Ta2O5 in the amorphous state, reaction Ta-O + H2S → Ta-SH + H-O of one molecule with one Ta-O bond, at one 1.87 Å bond picked as typical, with the attacked Ta bonded to 6 O, and the leaving O to 2 Ta at an angle of 135° to the bond, in the product by r2SCAN+rVV10 (remark: a learned potential made the glass; other bonds change too; the molecule splits at another bond first; the attacked bond doesn't fully break) -> net Bader charge of the tantalum atom under attack 2.91 e, AIM charge on the departing oxygen atom -1.30 e, AIM charge on the sulfur atom from the reactant molecule -0.42 e, partial charge (Bader) on the transferred H 0.66 e